First-principles data

* near-interface N vacancy complexed with 2 F atoms for Si<sub>3</sub>N<sub>4</sub> on the polar faces of GaN, interface 1, GaN (0001) (Ga face)/amorphous Si<sub>3</sub>N<sub>4</sub>, d = 1.2 Å into the Si<sub>3</sub>N<sub>4</sub>: HISS (remark: one site in one model; not checked against measurements) E<sub>bind</sub>(2 F) referenced to free atoms, positive for binding, q = +1 for both initial and final states 10.56 eV, binding energy vs. 2 free F atoms (bound if > 0), Fermi energy at the valence-band maximum of GaN 8.04 eV, dissociation energy into 2 free F atoms, Fermi level at midgap of GaN 10.56 eV, dissociation energy into 2 free F atoms, Fermi level at the CBM of GaN 8.95 eV